{"formula": "CaCdZnSb2", "sg": "P3m1", "case": "-2% biaxial strain in the (0001) plane", "xc": "GGA-PBEsol", "lattice strain perpendicular to the (0001) planes [%]": 1.596}
{"formula": "manganese nickel phosphide (MnNiP)", "sg": "#189", "case": "ε_biax = +3% in the (0001) plane", "xc": "LDA", "lattice strain perpendicular to the (0001) planes [%]": -3.430}